| Formula | Case | Method | Remark | Result |
|---|---|---|---|---|
| SiC (polytype 4H, P63mc) with 7.6×10²⁰ cm⁻³ of P impurities at 1.56% occupancy of the Si sublattice | neutral dopant in a periodic supercell, quasi-cubic site with 4 C neighbors, undoped r2SCAN lattice parameters, 3m site symmetry, without SOC | LAK on r2SCAN geometries | not checked against measurements; another form is close in energy, and other methods may prefer it | impurity potential seen by electrons 0.00 eV from E_C at a crystal momentum transfer of 1.18 Å⁻¹ (rms matrix element × V_cell) 20 eV Å³ |
| 3C-SiC (F-43m) with Bi on 1.56% of the C sites (7.6×10²⁰ cm⁻³) | periodic array of neutral dopants, at the undoped r2SCAN lattice, no spin-orbit coupling | TASK on r2SCAN geometries | not checked against measurements | impurity potential seen by electrons 0.00 eV from E_C at a crystal momentum transfer of 1.44 Å⁻¹ (rms matrix element × V_cell) 220 eV Å³ |
| Sc-doped β-Ga2O3 (C2/m, 1.67% of Ga sites substituted, 6.3×10²⁰ cm⁻³) | periodic supercell, dopant charge state q = 0, site next to 6 O, undoped r2SCAN cell parameters, SOC not included | TASK on r2SCAN geometries | not checked against measurements | impurity potential seen by electrons 0.92 eV from E_C at a crystal momentum transfer of 0.56 Å⁻¹ (rms matrix element × V_cell) 42 eV Å³ |
| hexagonal SiC (4H, P6₃mc) with 1.3×10²¹ P atoms/cm³ occupying 2.78% of the Si positions | neutral dopant in a periodic supercell, quasi-cubic site with 4 C neighbors, undoped r2SCAN lattice parameters, 3m site symmetry, without SOC | HSE06 on r2SCAN geometries | not checked against measurements; another form is close in energy, and other methods may prefer it | impurity potential seen by electrons 0.40 eV from E_C at a crystal momentum transfer of 0.79 Å⁻¹ (rms matrix element × V_cell) 24 eV Å³ |